TASK on r2SCAN geometries run on Se-doped AlN (P63mc, 2.78% of N sites substituted, 1.3×10²¹ cm⁻³), neutral dopant superlattice, lattice fixed at the undoped r2SCAN value, C_s site, without SOC (remark: not checked against measurements) finished: calculated VBM-referenced mean energy of the in-gap impurity band (IB) for majority spin = 4.19 eV, calculated E_min − E_VBM for the majority-spin impurity band in the gap = 4.06 eV, calculated upper edge of the majority-spin impurity band in the gap, measured from the valence band maximum = 4.26 eV, in-gap impurity band filling (majority spin) = 100 %, projection of the spin-up (majority) in-gap impurity band onto the Se atom = 0.0 %, weight on the first coordination shell of Se of the majority-spin impurity band (IB) within the bandgap = 23 %
LAK on r2SCAN geometries run on AlSb:Ge (F-43m, N_Ge = 5.4×10²⁰ cm⁻³, 3.12% of Al sites), without spin-orbit coupling, r2SCAN+rVV10 cell size and shape kept as before doping, periodically spaced neutral dopants (remark: not checked against measurements) finished: calculated VBM-referenced mean energy of the in-gap impurity band (IB) for majority spin = 1.15 eV, calculated E_min − E_VBM for the majority-spin impurity band in the gap = 0.79 eV, calculated upper edge of the majority-spin impurity band in the gap, measured from the valence band maximum = 1.26 eV, in-gap impurity band filling (majority spin) = 95 %, projection of the spin-up (majority) in-gap impurity band onto the Ge atom = 20 %, weight on the first coordination shell of Ge of the majority-spin impurity band (IB) within the bandgap = 51 %